formula, symmetry, functional, result
BaMg2GaGe, I4mm, DFT (r2SCAN), states at the Fermi level per eV per atom of its element (Ba 5d) 0.34; states at the Fermi level per eV per atom of its element (Ga 4s) 0.018; states at the Fermi level per eV per atom of its element (Ga 4p) 0.69; states at the Fermi level per eV per atom of its element (Ge 4s) 0.018; states at the Fermi level per eV per atom of its element (Ge 4p) 0.25
Au₂Sc₂Zn₁₅, R3̄m, DFT (r2SCAN), states at the Fermi level per eV per atom of its element (Sc 3d) 1.24; states at the Fermi level per eV per atom of its element (Au 5d) 0.054; states at the Fermi level per eV per atom of its element (Zn 3d) 0.008
Cu₂IrS₄, Imma, DFT (r2SCAN), states at the Fermi level per eV per atom of its element (Cu 3d) 0.49; states at the Fermi level per eV per atom of its element (Ir 5d) 0.85; states at the Fermi level per eV per atom of its element (S 3p) 0.66
La6Ru2Ag, C2/m, DFT (r2SCAN), states at the Fermi level per eV per atom of its element (La 5d) 0.69; states at the Fermi level per eV per atom of its element (La 4f) 0.079; states at the Fermi level per eV per atom of its element (Ru 4d) 0.32; states at the Fermi level per eV per atom of its element (Ag 4d) 0.056
ScMg4Pt5, P4/mmm, DFT (r2SCAN), states at the Fermi level per eV per atom of its element (Sc 3d) 0.35; states at the Fermi level per eV per atom of its element (Pt 5d) 0.16
Ca₂CuN, Cmcm, DFT (r2SCAN), states at the Fermi level per eV per atom of its element (Ca 3d) 0.075; states at the Fermi level per eV per atom of its element (Cu 3d) 0.027; states at the Fermi level per eV per atom of its element (N 2p) 0.059
AlRh₄, I4/m, DFT (r2SCAN), states at the Fermi level per eV per atom of its element (Rh 4d) 1.26; states at the Fermi level per eV per atom of its element (Al 3p) 0.13
Ga₄PdPt, P4/mmm, DFT (r2SCAN), states at the Fermi level per eV per atom of its element (Pd 4d) 0.18; states at the Fermi level per eV per atom of its element (Pt 5d) 0.23; states at the Fermi level per eV per atom of its element (Ga 4s) 0.073; states at the Fermi level per eV per atom of its element (Ga 4p) 0.32